Calculated properties

a threefold-coordinated C adatom atop a second-layer C, bonded to three Si and carrying a dangling bond, near the SiO2/4H-SiC interface on the polar faces (0.5 Å into the amorphous SiO2 from interface 1, the Si face, (0001), of 4H-SiC against SiO2, total charge 0, reaction: C• + HF → C-F + H) was studied in RPBE (remark: one path at one site in one model; a route with other bond changes is lower; the released atom ends up bonded, not free; an end point may not be fully relaxed; more than one step, with one saddle converged; not checked against measurements), where its ETS relative to neutral DB + HF(g) equals 1.77 eV.

Within hybrid DFT (HSE06), a Ga dangling bond (backed by three N) near the interface of SiO2 on GaN(1-100) (0.7 Å into the GaN from interface 2, total charge 0, reaction: Ga• + HF → Ga-F + H) (remark: one path at one site in one model; an end point may not be fully relaxed; more than one step, with one saddle converged; not checked against measurements) is found to have an ETS relative to neutral DB + HF(g) of 1.72 eV.